cleavage of the In–P bond by aqueous HF2⁻ in the In(OH)2(H2O)-PH2 cluster model of InP, 3 added explicit waters, c(etchant) = 1 mol/L, via initial addition of the new group to the metal by ωB97M-V/SMD//B3LYP-D4 (remark: this method missed its lab check; includes the metal's uptake of water; the metal may hold too few waters) -> product-complex free energy at 25 °C, referenced to the free reactants -6.1 kJ/mol
tungsten disilicide [I4/mmm], (100) surface, axes: 3.2 × 3.2 × 7.9 Å by RPBE//rev-vdW-DF2 (remark: not checked against measurements) -> work function Φ 4.8 eV; vs expt.: WSi2 (I4/mmm): work function 4.7 eV (300 K)
dangling bond on a silicon atom with two nitrogen and one oxygen nearest neighbors, in the vicinity of the Si4O5N2/Si(001) interface, 1.9 Å into the amorphous Si4O5N2 from interface 1, total charge 0, reaction: Si-H + HCl → Si-Cl + H2 by HSE06 + transition-state theory with a kT/h prefactor (remark: one path at one site in one model; not checked against measurements) -> log10(kf/s⁻¹) with zero-point energy correction at 125 °C -10.2, log10(kf/s⁻¹) with zero-point energy correction at 400 °C -0.5, log10 of the backward rate constant in s⁻¹, including ZPE correction, at 125 °C -15.0, log10 of the backward rate constant in s⁻¹, including ZPE correction, at 400 °C -3.4
amorphous HfO2 with 6.7 OH per nm², surface Hf atom (bonded to 6 O, and to O of the adsorbate; 3.2 Å below the adsorbate-free surface's top heavy atom) beside intact adsorbed acetylacetone (enol), coverage 0.84 per nm² by PBEsol ΔSCF on r²SCAN+rVV10 geometries (remark: its lab check passed, but had no case like this; one small patch, and a learned potential made the glass; its calibration, in a metal, may not carry over; less sure for a transition metal in a compound) -> Hf 4f7/2 XPS binding energy referred to the vacuum level of the surface before adsorption and calibrated to a single measured peak 20.49 eV
niobium [Im-3m], Nb-vacancy-assisted migration of Nb-site Ge, path: the lowest for long-range travel by r²SCAN (remark: an unconfirmed saddle) -> migration barrier Em 0.76 eV
bare Ru(0001), tetrakis(dimethylamido)hafnium adsorbed on a full inhibitor layer of ethanol (bound by EtOH → C2H5O* + ½ H2; 5.7 per nm²), 1.57 nm² cell by transition-state theory on r²SCAN+rVV10 (remark: not checked against measurements; with estimated vibrations) -> base-10 logarithm of the rate constant for desorption of the intact molecule in s⁻¹ at 150 °C 12.4
the gas-phase dissociative ionization e⁻ + SnBr → Sn⁺ + Br + 2 e⁻ by PBE0-D3(BJ)//ωB97X-D3(BJ) (remark: not checked against measurements) -> thermochemical threshold at 0 K 10.56 eV
loss of one H atom from adsorbed CH2C(O)CHC(C)O to the Mo(321) surface, leaving CH2C(O)CC(C)O* and H* by harmonic transition-state theory on RPBE//rev-vdW-DF2 -> base-10 logarithm of the forward reaction rate constant in s⁻¹ at 200 °C 1.2, base-10 logarithm of the forward reaction rate constant in s⁻¹ at 300 °C 3.3, base-10 logarithm of the forward reaction rate constant in s⁻¹ at 400 °C 4.8, log10 kb (s⁻¹ per site, unit coverages) at 300 °C 3.1
carbon–palladium neutral-atom pair in isolation, lowest-energy state found, zero impact parameter, as a function of c.m. collision energy by scalar-relativistic LDA (remark: not checked against measurements) -> minimum approach distance at an energy of 1 eV 1.271 Å, minimum approach distance at an energy of 3 eV 1.230 Å, minimum approach distance at an energy of 10 eV 1.131 Å, minimum approach distance at an energy of 30 eV 0.986 Å, minimum approach distance at an energy of 100 eV 0.794 Å, minimum approach distance at an energy of 300 eV 0.612 Å
wurtzite-type GaN with scandium substituted on 41.7% of the cation sites, (0001) film, εxx = εyy = +3%, single SQS cell (Ga28Sc20N48), single ferroelectric domain by GGA-PBEsol (remark: not checked against measurements) -> e33 3.42 C m⁻², e31 -0.49 C m⁻², e15 -0.09 C m⁻², e31,f -3.59 C m⁻²
amorphous form of InGaZnO4, O atom (bonded to 1 In, 2 Ga and 1 Zn at 1.85 to 2.40 Å), pristine, quenched model 1 by r²SCAN (remark: such values missed their lab check; a learned potential made the glass) -> ¹⁷O NMR quadrupolar coupling parameter C_Q 3.98 MHz, quadrupole asymmetry parameter η 0.70
iridium monosilicide [Pnma], interstitial C (C_i) diffusion, ∥ [001], fastest axis by RPBE + harmonic transition-state theory on rescaled r²SCAN geometries and vibrations (remark: not checked against measurements) -> log10 of the diffusion coefficient in m²/s at 100 °C -24.9, log10 of the diffusion coefficient in m²/s at 400 °C -16.4, log10 of the diffusion coefficient in m²/s at 800 °C -12.5, activation energy for diffusion from the Arrhenius slope at 400 °C 1.40 eV, log10 of the diffusion pre-exponential factor D0 (m²/s) at 400 °C -6.0
ClF3 adsorption complex on clean W(110), coverage 0.88 per nm², reacted: split into Cl (on W) and 3 × F (on W), 3 Cl-F bonds opened by rev-vdW-DF2 -> length of the shortest adsorbate-to-surface Cl-W bond 2.48 Å
amorphous Si3N4 surface with 4.3 NH2 nm⁻² and 4.3 NH nm⁻², H2O adsorbed on a full inhibitor layer of CF3COOH (bound by CF3COOH + NH2* → C2O2F3* + NH3; 3.4 per nm²), cell footprint 1.16 nm² by r²SCAN+rVV10 (remark: one patch of a glass that a learned potential made; the slab has a lower form) -> change in the surface-normal dipole moment per cell on adsorption, positive if its positive end is on the vacuum side 0.09 e Å, adsorption-energy ZPE correction 0.08 eV, entropy change on adsorption (harmonic approximation, 250 °C, 1 bar) -128 J/(mol K)
gaseous ScCl2, name: scandium dichloride by ωB97X-D3(BJ) -> stockholder (Hirshfeld) charge on Sc 0.66 e, Hirshfeld net atomic charge on each chlorine -0.33 e, Hirshfeld spin on Sc 0.98, Hirshfeld spin population ρ_spin of each Cl 0.01
stack of two antiparallel HfSe2 monolayers slipping from the AbC AcB to the AbC BaC stacking sequence, under +4% biaxial strain, stacking listed bottom to top, anions in uppercase by LDA (remark: not checked against measurements) -> energy per unit length of a shear soliton (FK model) 0.608 eV/nm, tensile domain wall energy γDW from the Frenkel-Kontorova model 0.905 eV/nm, tensile domain wall width (Frenkel-Kontorova model) 6.61 nm
clean TiN(100), reaction [C2H3O2]* + Hf(NMe2)4 → NMe2* + [C2H3O2]Hf(NMe2)3* (Hf(NMe2)4 = tetrakis(dimethylamido)hafnium) at a full inhibitor layer of acetic acid (bound by AcOH → C2H3O2* + ½ H2; 5.6 per nm²), less one molecule per cell,, supercell area 1.78 nm², p_gas = 10 Pa by transition-state theory on rev-vdW-DF2//r²SCAN+rVV10 (remark: not checked against measurements; its electronic state is in doubt; the product can fall back, so it assumes a further step that takes 1 s; with estimated vibrations) -> log10 of net reaction events per site per second at 150 °C, disregarding competing reactions -19.4, log10 of net reaction events per site per second at 250 °C, disregarding competing reactions -19.6, log10 of net reaction events per site per second at 350 °C, disregarding competing reactions -19.8
fluorinated (010)-oriented beta-phase Ga2O3, fluorine areal density 11.6×10¹⁴ cm⁻², ligand transfer F* + Hhfac → hfac* + HF, which hands hfac to a top Ga atom (originally bonded to 3 F and 2 O), simulation cell with a 1.37 nm² cross-section parallel to the surface by r²SCAN+rVV10 (remark: the surface is metastable, as it has a lower form) -> Bader atomic charge of the reacting gallium atom in the transition-state structure 2.13 e, Bader atomic charge of the reacting fluorine atom in the transition-state structure -0.73 e, Bader atomic charge of the reacting hydrogen atom in the transition-state structure 0.72 e
an O vacancy in amorphous In-Ga-Zn oxide (In:Ga:Zn = 5:1:6) by HSE06 + transition-state theory with r²SCAN prefactors (remark: a learned potential made the glass; not checked against measurements) -> sample-to-sample spread (σ) of the diffusion activation energy Ea, q = +2, over 100–400 °C 0.23 eV
non-crystalline In–Ga–Zn oxide with [In]:[Ga]:[Zn] = 1:1:2, O atom (bonded to 2 In and 2 Zn; 3.44 Å from the defect) at an O vacancy holding one H (charge -1; as H on metal; the missing O was bonded to 2 In and 2 Zn; nearest metals In at 1.7 Å, Zn at 1.9 Å, Zn at 2.0 Å, Zn at 2.6 Å and Zn at 3.3 Å) by LAK on r²SCAN geometries (remark: such values missed their lab check; a learned potential made the glass; it may ionize in a larger cell; metals trap two of the electrons, and in HSE06 such forms are almost never as stable as charge +1; includes a lasting rearrangement of the glass) -> ¹⁷O NMR quadrupolar coupling parameter C_Q 2.75 MHz
added Mg atom in a-SiO2, total cell charge 0, mean over cells of the lowest-energy site by r²SCAN+rVV10 on r²SCAN geometries (remark: not checked against measurements; a learned potential made the glass) -> incorporation energy with respect to bulk Mg 0.34 eV, formation energy with μ_Mg set to the energy of an isolated Mg atom -1.48 eV
4H-SiC [P63mc], Fe on Si's site, 4H polytype, charge 0, spin 2, on the hexagonal site of Si, about Cs symmetry, nucleus: Si with 4 C at 1.87 to 1.89 Å, 3.1 Å from the atom with the most spin, mean of 4 alike by DD-PBE0 on HSE06 geometries (remark: the isotropic part lacks core polarization) -> Si-29 contact hyperfine constant -8.29 MHz, axial component b of the ²⁹Si hyperfine tensor (A∥ = a + 2b) -0.85 MHz
an O vacancy with added 2 H near the interface of amorphous Al2O3 on amorphous InGaZn4O7, 0.7 Å into the amorphous Al2O3 from interface 1 by HSE (remark: one site in one model; a metastable level; this method missed its lab check) -> ε(+1/0) − E_VBM, a-InGaZn4O7 0.29 eV
free-standing monolayer 1H-MoS2 with one Nb_Mo substitutional defect and one adsorbed Na atom by r²SCAN+rVV10 (remark: this method missed its lab check) -> binding strength at the deepest site, measured from the isolated atom (positive if bound) 3.35 eV, energy of the transition state for crossing the sheet, with the free atom as zero 5.93 eV, energy relative to bulk Na at its deepest site -2.22 eV, energy relative to bulk Na at the transition state for passing through 7.06 eV, lowest-energy-site energy with respect to an adatom on the pristine monolayer -1.86 eV, energy difference between the penetration transition state and an adatom on the pristine sheet, positive if the transition state is higher 7.42 eV